| compound | case | functional | remark | result |
|---|---|---|---|---|
| InGaZnO4 (amorphous) | In atom (bonded to 6 O; 3.79 Å from the defect) at an O vacancy holding one H (charge +1; as H on metal; the missing O was bonded to 3 In and 1 Ga; nearest metals Ga at 1.9 Å, In at 2.2 Å, In at 2.4 Å, In at 2.6 Å and Ga at 3.6 Å) | LAK on r2SCAN geometries | such values missed their lab check, which had only other elements; a learned potential made the glass | ¹¹⁵In nuclear quadrupole coupling constant (C_Q) 164 MHz |
| IrF6 adsorbed on Si-terminated IrSi(011) (axes b < a < c) | - | rev-vdW-DF2 | this method missed its lab check on binding energies | harmonic Gibbs free energy of adsorption at 10 Pa and 200 °C -3.15 eV; harmonic Gibbs free energy of adsorption at 10 Pa and 300 °C -2.91 eV; harmonic Gibbs free energy of adsorption at 10 Pa and 400 °C -2.67 eV |
| gas-phase reaction AlCpCl2 → AlCpCl + Cl | - | a collision-limit estimate on CCSD(T)//PBE0-D3(BJ) with Lindemann falloff | not checked against measurements | log10 of the upper-bound rate coefficient in s⁻¹ (300 °C, 100 Pa N2 buffer gas) -26.0 |
| bare wurtzite ZnO(10-10) | reaction Zn(SCH3)* + CH3SH(g) → Zn(SCH3)2* + H* (on O) at a top Zn atom (originally bonded to 3 O), 1.34 nm² cell | r2SCAN+rVV10 | not checked against measurements; a state may be metastable | reaction energy ΔE for taking up the ligand -1.82 eV |